DFT results

With r²SCAN+rVV10, we obtain for ordered RaIn1.75Al0.25Te4 (space group Pm, No. 6) a mean atomic volume of 39.3 Å^3/atom.